Calculated properties

formula  symmetry  case  method  result
SrMg11Ni  No. 12  neutral magnesium antisite on the nickel site (Mg_Ni), 52-site supercell  GGA-PBEsol  DOS near EF (about ±0.4 eV) 0.531 states/eV per atom
SrCa4Au2  No. 11  -  HSE06  DOS near EF (about ±0.4 eV) 0.658 states/eV per atom
FrSnAs  P63mc  (10-10) surface, 14.6 Å film  GGA-PBEsol  work function φ 2.99 eV
HgZnSSe  No. 160  (11-20) surface, thickness t = 8.1 Å  GGA-PBEsol  electron affinity (EA) 4.44 eV
MgCd2S2Te  P3m1  neutral Te vacancy, 24-atom cell  RS-DDH+SOC  computed largest spacing between adjacent energy levels near the Fermi level 1.680 eV; computed gap between the highest occupied and lowest unoccupied levels 1.680 eV
Mg2Sc3Ag  No. 123  neutral magnesium vacancy (V_Mg), 24-site supercell  GGA-PBEsol  DOS near EF (about ±0.4 eV) 1.199 states/eV per atom
CsBeF3  No. 19  (001) surface, thickness t = 12.9 Å  HISS+SOC  valence band maximum below the vacuum level 9.55 eV
CuGa4AlTe8  No. 111  -  r²SCAN  lattice constant a 5.951 angstrom; unit-cell edge length c 12.05 angstrom
MgTi5  No. 187  (11-20) surface, thickness t = 4.4 Å  HISS  work function φ 3.23 eV
cesium strontium fluoride (CsSrF3)  No. 221  substitutional oxygen impurity at the fluorine site (O_F), 1 out of 21  SevenNet-0 (machine-learned potential)  substitution energy E_sub 4.18 eV
Ti4MoWCr6  I4/mmm  -  PBEsol+SOC  DOS near EF (about ±0.4 eV) 1.342 states/eV per atom
Sr3TiFe2O9  No. 164  substitutional ruthenium impurity at the iron site (Ru_Fe), 1 out of 6  r²SCAN  lattice constant a 5.488 angstrom; unit-cell edge length c 6.723 angstrom; doped-site bond distance d_avg, averaged over the 6 nearest neighbours 1.936 angstrom; atomic volume change ΔΩ/Ω0 1.940 %
La3P2S  No. 164  (11-20) surface, thickness t = 10.5 Å  r2SCAN+SOC  DOS near EF (about ±0.2 eV) 0.235 states/eV per atom
Pt2Cu  -  slab model of the (001) surface, approximately 11 Å thick, with Al on the outermost Pt sites  GGA-PBEsol  nearest-neighbor distance averaged over all atoms 2.589 angstrom; thickness between the outermost atoms 8.999 angstrom; first-neighbor distance from a substitutional site to the film's host atoms 2.572 angstrom
gadolinium oxytelluride (Gd2O2Te)  No. 139  (101) surface, thickness t = 11.2 Å  r²SCAN  valence band maximum below the vacuum level 2.84 eV
hexagonal diplatinum silicide  -  -  GGA-PBEsol  DOS near EF (about ±0.4 eV) 0.215 states/eV per atom